{"formula": "HfPt2SeTe5", "sg": "P3m1", "xc": "DFT-r2SCAN", "remark": "doubtful: it includes the strain energy of another functional's geometry", "formation energy [eV per atom]": -0.68}
{"formula": "GaAlSb2", "sg": "P-4m2", "xc": "PW91", "formation energy [eV per atom]": -0.19}
{"formula": "In4AlAs5", "sg": "R3m", "xc": "TPSS", "remark": "doubtful: it includes the strain energy of another functional's geometry", "formation energy [eV per atom]": -0.24}
{"formula": "FePtNi", "sg": "P3m1", "xc": "PET-OMat-S (machine-learned potential)", "formation energy [eV per atom]": -0.07}
{"formula": "GaCI", "sg": "P-3m1", "xc": "PET-OMAD-S (machine-learned potential)", "remark": "doubtful: it includes the strain energy of another functional's geometry", "formation energy [eV per atom]": 0.31}
{"formula": "CuNi4GaSe8", "sg": "F-43m", "xc": "DFT-PBEsol", "formation energy [eV per atom]": -0.31}
{"formula": "MnCd3O4", "sg": "Pm-3m", "xc": "DFT (LDA)", "remark": "not the ground state; doubtful: it includes the strain energy of another functional's geometry", "formation energy [eV per atom]": -1.12}
{"formula": "MoReSe4", "sg": "P-6m2", "xc": "PBE+D3(BJ)", "formation energy [eV per atom]": -0.38}